Computed values

Task: estimate the r²SCAN+rVV10 result for monoclinic HfLiCsSe3 [P21/m].
Answer: hole mass (along b) 0.45 m_e, hole mass (along [101]) 0.78 m_e and hole mass (at 4° from [10−1]) 12 m_e

Task: estimate the r²SCAN result for RbH3P2O6 [P-1].
Answer: hole mass (at 3° from [011]) 5.0 m_e

Q: What does r²SCAN+U give for monoclinic Ta2MnZnO8 [C2]?
A: The electron mass (along c) is 7.4 m_e and the electron mass (along b) is 21 m_e.

Q: What does r²SCAN give for orthorhombic IrNi2Co [Pmm2]?
A: The states at Fermi level with spin-orbit coupling is 1.05 per eV per atom and the cohesive energy with spin-orbit coupling is 5.03 eV/atom.